Simulation summary

surface step SiClF(ads) → SiCl(ads) + F(ads) on CsCl-structured RuSi(110) with mixed Ru/Si termination / rev-vdW-DF2 (remark: not checked against measurements) / reaction energy at infinite separation of the adsorbed species: 0.70 eV
gas-phase reaction Cu(acac)(SMe2) → Cu(acac) + Me2S, acac: acetylacetonato / PBE0-D3(BJ) / Cu-S bond distance to the departing ligand in the reactant complex: 2.120 Å / Σ(Wiberg-Mayer bond orders) to the leaving ligand: 0.42 / relaxed force constant of the dissociating bond: 145 N/m / QTAIM charge of the leaving ligand in the reactant: 0.12 e / non-ZPE-corrected dissociation energy to fragments in their unrelaxed geometries: 154 kJ mol⁻¹
second transition state in the aqueous cleavage of the Si-O bond of Si(OH)2-O in the ring Si(OH)2O(SiH2O)4 (a cluster model of SiO2) by HF2⁻, 3 further explicit waters, etchant at 1 mol/L, associative path; at this point: 2 H transfers / B3LYP-D4/C-PCM / r(Si–O_leaving): 1.933 Å / imaginary frequency (absolute value): 378 cm-1
zinc blende GaN co-doped with 25% Ca and 25% Si on the cation sites, stress-free, one quasi-random Ga24Ca12Si12N48 cell / DFT-LDA (remark: not checked against measurements) / ΔE relative to wurtzite: 74.5 meV per formula unit
polar orthorhombic (Pca21) Hf0.5Zr0.5O2 with Ta on 6.25% of the cation sites and N on 3.12% of the anion sites, stress-free, one quasi-random Hf15Zr15Ta2O62N2 cell, uniform polarization reversal with oxygen crossing the cation planes, through Pbcm / r2SCAN+rVV10 / mean displacement of the anion sublattice relative to the cation sublattice: 0.692 Å / path-averaged dynamical charge of the anion: -2.03 e
wz-AlN with a cation-site Er concentration of 16.7%, stress-free, one quasi-random Al40Er8N48 cell, single domain / DFT-LDA (remark: not checked against measurements) / C11: 318 GPa / C12: 144 GPa / C13: 126 GPa / C33: 279 GPa / C44: 95 GPa
a-HfO2 with OH coverage of 6.7 nm⁻², C atom (bonded to 2 O and C) of intact adsorbed tBuCOOH, coverage 0.84 per nm² / PBEsol ΔSCF on r2SCAN+rVV10 geometries (remark: not checked against measurements; one small patch, and a learned potential made the glass; at best metastable, as a reacted form is lower; less sure, as electrons probably drifted into a level that the hole pulls down) / core-level C 1s binding-energy shift (relative to C bonded to 2 O and C in gaseous tBuCOOH): -1.17 eV
the (103) twin boundary in MnP-type NiSi / r2SCAN meta-GGA (remark: a lower structure may exist) / distance from the centre of the largest interstitial void to the nearest atomic nucleus: 2.13 Å